{"formula": "Ti4PtZn", "sg": "C2/m", "xc": "SevenNet-0 (machine-learned potential)", "E_f [eV/atom]": -0.46}
{"formula": "Nb2Se5", "sg": "Pmmn", "xc": "DFT-LDA", "E_f [eV/atom]": -0.37}
{"formula": "Ba2HfPbO6", "sg": "P4/mmm, No. 123", "xc": "MACE-MPA-0 (machine-learned potential)", "E_f [eV/atom]": -2.67}
{"formula": "Ga3Al3As5P", "sg": "P3m1, No. 156", "xc": "DFT (PBEsol)", "E_f [eV/atom]": -0.39}
{"formula": "BiNbO4", "sg": "Cmmm", "xc": "r2SCAN meta-GGA", "E_f [eV/atom]": -2.18}
{"formula": "TiWO5", "sg": "Pmc21", "xc": "r2SCAN meta-GGA", "remark": "doubtful: it includes the strain energy of another functional's geometry", "E_f [eV/atom]": -2.53}
{"formula": "ordered LuTa0.5Nb0.5O4", "sg": "P2, No. 3", "xc": "TPSS", "remark": "doubtful: it includes the strain energy of another functional's geometry", "E_f [eV/atom]": -3.18}
{"formula": "WCrO6", "sg": "Pm, No. 6", "xc": "DFT (PBE)", "remark": "doubtful: it includes the strain energy of another functional's geometry", "E_f [eV/atom]": -1.84}